{"compound": "potassium calcium bromide (KCaBr3)", "space_group": "Pnma", "method": "r2SCAN+rVV10", "mass density [g cm⁻³]": 3.27, "signed distance to the hull of all other phases (positive above) [meV/atom]": 9, "cohesive energy per atom [eV/atom]": 3.71}
{"compound": "W2Ni3Si", "space_group": "P63/mmc", "method": "GGA-PBE", "mass density [g cm⁻³]": 12.88, "signed distance to the hull of all other phases (positive above) [meV/atom]": 6, "cohesive energy per atom [eV/atom]": 6.23, "DOS at the Fermi level [per eV per atom]": 1.08}
{"compound": "potassium cadmium germanide (K2CdGe)", "space_group": "Cmcm", "method": "r²SCAN", "mass density [g cm⁻³]": 3.25, "signed distance to the hull of all other phases (positive above) [meV/atom]": -30, "cohesive energy per atom [eV/atom]": 1.87}
{"compound": "tungsten rhenium boride (WRe5B2)", "space_group": "Amm2", "method": "r²SCAN", "mass density [g cm⁻³]": 18.96, "cohesive energy per atom [eV/atom]": 7.49, "DOS at the Fermi level [per eV per atom]": 0.53}
{"compound": "NaVF3", "space_group": "Pnma", "method": "r²SCAN", "mass density [g cm⁻³]": 3.60, "signed distance to the hull of all other phases (positive above) [meV/atom]": -11, "cohesive energy per atom [eV/atom]": 4.71}
{"compound": "lanthanum chromium oxide (La2Cr2O5)", "space_group": "P4_2/m", "method": "r2SCAN+U", "mass density [g cm⁻³]": 6.09, "signed distance to the hull of all other phases (positive above) [meV/atom]": 139}
{"compound": "strontium nickel rhodium oxide (Sr2NiRhO6)", "space_group": "R-3", "method": "r2SCAN+U", "mass density [g cm⁻³]": 5.98, "signed distance to the hull of all other phases (positive above) [meV/atom]": -9}
{"compound": "sodium radium osmium oxide (NaRa2OsO6)", "space_group": "Fm-3m", "method": "r²SCAN", "mass density [g cm⁻³]": 8.50, "signed distance to the hull of all other phases (positive above) [meV/atom]": -124, "cohesive energy per atom [eV/atom]": 5.08, "DOS at the Fermi level [per eV per atom]": 0.32}
{"compound": "Sr2Cu3O5", "space_group": "Cmmm", "method": "r2SCAN+rVV10", "mass density [g cm⁻³]": 5.71, "signed distance to the hull of all other phases (positive above) [meV/atom]": 6, "cohesive energy per atom [eV/atom]": 4.80}
{"compound": "hafnium boride (Hf3B8)", "space_group": "Fmmm", "method": "r²SCAN", "mass density [g cm⁻³]": 8.95, "cohesive energy per atom [eV/atom]": 6.89, "DOS at the Fermi level [per eV per atom]": 0.26}
{"compound": "NbBr4", "space_group": "C2/m", "observed": "NbBr4 (orthorhombic): density = 4.86 g/cm³ (X-ray density)", "method": "r2SCAN+D4", "mass density [g cm⁻³]": 4.63, "signed distance to the hull of all other phases (positive above) [meV/atom]": -12}
{"compound": "Li6NI3", "space_group": "I4/m", "method": "r²SCAN", "mass density [g cm⁻³]": 3.36, "signed distance to the hull of all other phases (positive above) [meV/atom]": 15, "cohesive energy per atom [eV/atom]": 2.82}
{"compound": "CeNH", "space_group": "P4/nmm", "method": "r²SCAN", "mass density [g cm⁻³]": 5.99, "signed distance to the hull of all other phases (positive above) [meV/atom]": 33, "cohesive energy per atom [eV/atom]": 4.86}
{"compound": "Dy2GeTe", "space_group": "R-3m", "method": "GGA-PBE", "mass density [g cm⁻³]": 7.91, "signed distance to the hull of all other phases (positive above) [meV/atom]": -95, "DOS at the Fermi level [per eV per atom]": 0.15}
{"compound": "Y3Sn", "space_group": "Pm-3m", "method": "GGA-PBE", "mass density [g cm⁻³]": 5.67, "cohesive energy per atom [eV/atom]": 4.35, "DOS at the Fermi level [per eV per atom]": 1.50}
{"compound": "Mn-Pt-Zn-Ga compound Mn6Pt9Zn2Ga2", "space_group": "P4mm", "method": "r²SCAN", "mass density [g cm⁻³]": 13.69, "cohesive energy per atom [eV/atom]": 4.85, "DOS at the Fermi level [per eV per atom]": 0.147}
{"compound": "Hf-Ta-Fe compound HfTaFe4", "space_group": "F-43m", "method": "r²SCAN", "mass density [g cm⁻³]": 11.59, "signed distance to the hull of all other phases (positive above) [meV/atom]": 11, "cohesive energy per atom [eV/atom]": 5.65, "DOS at the Fermi level [per eV per atom]": 0.57}
{"compound": "Rb-Au compound RbAu", "space_group": "Pm-3m", "observed": "density = 6.78 g/cm³ (CsCl type)", "method": "r²SCAN", "mass density [g cm⁻³]": 6.82, "signed distance to the hull of all other phases (positive above) [meV/atom]": -19, "cohesive energy per atom [eV/atom]": 2.39}
{"compound": "Zr4Ru5Rh2As6", "space_group": "I4/mmm", "method": "GGA-PBE", "mass density [g cm⁻³]": 9.25, "cohesive energy per atom [eV/atom]": 5.90, "DOS at the Fermi level [per eV per atom]": 0.37}
{"compound": "cesium strontium rhenium oxide (CsSr2ReO6)", "space_group": "P2_1/m", "method": "r²SCAN", "mass density [g cm⁻³]": 6.27, "signed distance to the hull of all other phases (positive above) [meV/atom]": 15, "cohesive energy per atom [eV/atom]": 5.36}
{"compound": "magnesium cadmium sulfide (Mg4CdS5)", "space_group": "R-3m", "method": "r2SCAN+rVV10", "mass density [g cm⁻³]": 3.41, "signed distance to the hull of all other phases (positive above) [meV/atom]": 18, "cohesive energy per atom [eV/atom]": 3.90}
{"compound": "Mg2NCl", "space_group": "R-3m", "method": "r²SCAN", "mass density [g cm⁻³]": 2.92, "signed distance to the hull of all other phases (positive above) [meV/atom]": 5, "cohesive energy per atom [eV/atom]": 3.76}
{"compound": "AgCu5I6", "space_group": "P3m1", "method": "r2SCAN+rVV10", "mass density [g cm⁻³]": 6.07, "cohesive energy per atom [eV/atom]": 2.88}
{"compound": "strontium nickel phosphide (SrNi2P4)", "space_group": "I4/mmm", "method": "r²SCAN", "mass density [g cm⁻³]": 4.62, "signed distance to the hull of all other phases (positive above) [meV/atom]": -26, "cohesive energy per atom [eV/atom]": 4.25, "DOS at the Fermi level [per eV per atom]": 0.30}
{"compound": "VTcBr6", "space_group": "R-3", "method": "r2SCAN+U+rVV10", "mass density [g cm⁻³]": 5.10, "signed distance to the hull of all other phases (positive above) [meV/atom]": 87}
{"compound": "potassium erbium copper selenide (KEr2CuSe4)", "space_group": "Cmcm", "method": "r²SCAN", "mass density [g cm⁻³]": 6.25, "signed distance to the hull of all other phases (positive above) [meV/atom]": -10}
{"compound": "Sc2CF2", "space_group": "P-3m1", "method": "r2SCAN+rVV10", "mass density [g cm⁻³]": 3.82, "cohesive energy per atom [eV/atom]": 6.31}
{"compound": "Sr-Au-Ga compound SrAu2Ga2", "space_group": "P4/nmm", "method": "r²SCAN", "mass density [g cm⁻³]": 9.65, "signed distance to the hull of all other phases (positive above) [meV/atom]": -32, "cohesive energy per atom [eV/atom]": 3.50, "DOS at the Fermi level [per eV per atom]": 0.41}
{"compound": "yttrium copper zinc arsenide (YCuZnAs2)", "space_group": "P3m1", "method": "r2SCAN+rVV10", "mass density [g cm⁻³]": 6.35, "signed distance to the hull of all other phases (positive above) [meV/atom]": 7, "cohesive energy per atom [eV/atom]": 4.07}
{"compound": "mercury bromide (HgBr2)", "space_group": "C2/m", "observed": "HgBr2 (Cmc21): density = 6.05 g/cm³ (298 K), cohesive energy = 1.57 eV per atom (heats of formation)", "method": "r2SCAN+rVV10", "mass density [g cm⁻³]": 6.31, "cohesive energy per atom [eV/atom]": 1.78}
{"compound": "TcN4Cl2", "space_group": "C2/m", "method": "r2SCAN+rVV10", "mass density [g cm⁻³]": 2.36, "signed distance to the hull of all other phases (positive above) [meV/atom]": 83, "cohesive energy per atom [eV/atom]": 4.41, "DOS at the Fermi level [per eV per atom]": 0.23}
{"compound": "Gd-Mg-Pt-Pb compound GdMgPtPb", "space_group": "F-43m", "method": "r2SCAN+rVV10", "mass density [g cm⁻³]": 11.28, "cohesive energy per atom [eV/atom]": 4.32, "DOS at the Fermi level [per eV per atom]": 0.339}